First-principles data

KNa2SSbSe3 in Cm; PET-MAD-S 1.6 (machine-learned potential); bulk modulus K 15 GPa
BeS in P42/mnm, -0.5% [001] uniaxial strain; LDA; calculated band gap Eg 3.0 eV [measured: unstrained BeS (F-43m): band gap = 5.5 eV]